(110) surface of GaAs with one OH group bonded to each outermost gallium and one hydrogen atom to each outermost arsenic, band of the O-H stretch of OH bonded to Ga (4 modes per cell) at the reacting site before the step O-H* + SiMe3(NMe2) → O-SiMe3* + HNMe2, 1.4 nm² cell
functional: r2SCAN+rVV10
⟨d⟩ of the stretching bonds: 0.964 angstrom
Cartesian interatomic force constant along the bond: 49.4 eV/Å²